[PBEsol] α-cristobalite SiO2(101) with 4.9 single silanols per nm², band of the O-H stretch of OH bonded to Hf and Si (one mode per cell) at the reacting site after the step O-HfCl(OH)2* + H2O → O-Hf(OH)3* + HCl (earlier: HfCl4 binds at O-H and loses Cl as HCl, then H2O replaces the grafted group's Cl with OH, releasing HCl (twice)), 1.6 nm² cell (remark: not checked against measurements; the product may have lower forms): infrared intensity (per cell, field normal to the surface) = 20 km/mol